Simulation summary

When N on O's site near the interface of amorphous HfO2 on amorphous In2O3 (5.5 Å into the amorphous In2O3 from interface 1) is calculated with r2SCAN meta-GGA (remark: one site in one model; one charge is only metastable; the glass itself may hold the carrier; includes a wider rearrangement of the stack; a lower state of another sort isn't counted; an unsure charge correction; the same calculation in HSE06 missed its lab check), the E(+5/+4) − EV, with EV of amorphous In2O3 is 1.73 eV.
We ran HSE06 on r2SCAN geometries on a Zn atom (bonded to 4 O; 3.44 Å from the defect) at an O vacancy holding two H (charge 0; as two H on metals; the missing O was bonded to 2 Ga and 2 Zn; nearest metals Zn at 1.9 Å, Ga at 2.0 Å, Ga at 2.1 Å, Zn at 2.4 Å and Zn at 3.4 Å) in amorphous oxide with a metal composition of In:Ga:Zn = 1:3:2 (remark: such values missed their lab check; a learned potential made the glass) and found that its QCC C_Q for Zn-67 is 27.9 MHz.